Calculated properties

We ran r²SCAN on a (105) slab of La9Pt26B10 (space group I4/mmm, No. 139) and found that its surface energy σ is 1.53 J/m2.
We ran r²SCAN on Hf3FeSi3 (space group Cmcm, No. 63) and found that its net magnetic moment μ is 0.00 μ_B/atom.
When W3N4 (space group I-43d, No. 220) is calculated with HSE06, the net magnetic moment μ is 0.00 μ_B/atom.
When a (001) slab of Y3CBi (space group Cmmm, No. 65) is calculated with r²SCAN, the surface energy σ is 0.88 J/m2.
We ran evGW0 on In3RhO6 (space group Ia-3, No. 206) and found that its computed band gap E_g is 1.99 eV.
When SrLaY2NiBi3S (space group R3m, No. 160) is calculated with r²SCAN+rVV10, the shear modulus is 35 GPa and the Young's modulus E is 88 GPa.
We ran r²SCAN+U on MnTi3O8 (space group P2/m, No. 10) and found that its maximum on-site magnetic moment is 2.62 μ_B, its saturation magnetic polarisation J_s is 0.00 T and its energy advantage of parallel spin alignment over the best alternative arrangement is -2 meV per magnetic atom.
We ran r²SCAN+rVV10 on La3PaO7 (space group Cmcm, No. 63) and found that its E_f is -3.88 eV atom⁻¹.
When As incorporated on the Se sublattice in BaDyAgSe3 (space group Cmcm, No. 63) is calculated with the study of a defect (r²SCAN, against HSE06's band edges, with one trapped carrier's self-interaction removed), the defect formation enthalpy at mid-gap E_F under the growth conditions most favourable to the defect is 1.10 eV.
When a (010) slab of LuSnF7 (space group P21/c, No. 14) is calculated with r²SCAN, the surface energy σ is 0.83 J/m2.
We ran r²SCAN+D4 on SbTe5 (space group C2221) and found that its net magnetic moment μ is 0.00 μ_B/atom.
We ran r²SCAN+rVV10 on a (001) slab of Ag7Hg4AlSn3TcTe8Se8 (space group P1, No. 1) and found that its surface energy σ is 0.34 J/m2.
When Zn(HF)F2·H2O (space group Cmc21, No. 36) is calculated with HSE06+D3, the computed band gap E_g is 6.75 eV.
When CsIn3Br6 (space group Pnnm, No. 58) is calculated with HSE06, the computed band gap E_g is 2.31 eV.
We ran r²SCAN+rVV10 on SnSe2 (space group C2/m) and found that its E_f is -0.35 eV atom⁻¹. Measurements on SnSe2 (P-3m1) find a formation enthalpy of -124.7 kJ/mol (298 K).
When ScTaC (space group Imma, No. 74) is calculated with r²SCAN, the shear modulus is 73 GPa and the Young's modulus E is 186 GPa.
When the (0001) surface of NiHfW3O12 (space group R-3) (slab: large) is calculated with the study of adsorption in HSE06+D4 (starting from r²SCAN's structures), the E_ads of OH (HSE06+D4) is 1.54 eV.
When MgZr2Ta3C6 (space group C2/m) is calculated with r²SCAN, the volume per atom is 11.8 Å³ per atom.
We ran DD-RSH-CAM with spin-orbit coupling on Na2HgGeO4 (space group C2/c, No. 15) and found that its computed minimum direct energy gap less the fundamental gap with the dielectric-dependent range-separated hybrid DD-RSH-CAM is 0.08 eV.
We ran r²SCAN on a (10-11) slab of Pd3Se2 (space group R32, No. 155) and found that its molecular CH4 adsorption energy (DFT, r2SCAN) is -0.10 eV.
When ordered In0.5Al0.5P (space group P-4m2, No. 115) is calculated with r²SCAN, the E_f is -0.55 eV atom⁻¹.
We ran r²SCAN on TiGeBi (space group P4/nmm, No. 129) and found that its bulk modulus B is 95 GPa.
We ran r²SCAN+U on CaFeGe2O6 (space group C2/c, No. 15) and found that its net magnetic moment μ is 0.00 μ_B/atom.
When RbZnH2 (space group P4/mbm) is calculated with r²SCAN+rVV10, the net magnetic moment μ is 0.00 μ_B/atom.
We ran r²SCAN on a (1-10) slab of ZrTi2O6 (space group P1, No. 1) and found that its surface energy σ is 1.26 J/m2.
When H at an interstitial site in Cs3BiO (space group Cm, No. 8) is calculated with the study of a defect (r²SCAN+rVV10, against HSE06's band edges), the defect formation enthalpy at mid-gap E_F under the growth conditions most favourable to the defect is 0.87 eV.
We ran r²SCAN+rVV10 on the (01-13) surface of Li10Ca2Te3Se4 (space group P-3m1) and found that its valence band maximum below the vacuum level is 4.44 eV.
When RbSnTe2 (space group I-42m, No. 121) is calculated with r²SCAN+rVV10, the net magnetic moment μ is 0.00 μ_B/atom.
We ran r²SCAN on Mo6Co5Si2 (space group C2/m, No. 12) and found that its E_f is -0.20 eV atom⁻¹.
We ran r²SCAN on Ni6IrZn3Ga2 (space group P-3m1, No. 164) (remark: the magnetic order is undecided) and found that its maximum on-site magnetic moment is 0.45 μ_B, its saturation magnetic polarisation J_s is 0.18 T, its absolute value of the spin polarization at E_F is 44 % and its energy advantage of parallel spin alignment over the best alternative arrangement is 0.0 meV per magnetic atom.
When Ag4Cd2Al3 (space group P63/mmc, No. 194) is calculated with r²SCAN, the bulk modulus B is 92 GPa.
When a neutral Fe vacancy in MnFe5Si4 (space group Cmcm) (Fe-rich) is calculated with r²SCAN, the E_form is 0.67 eV.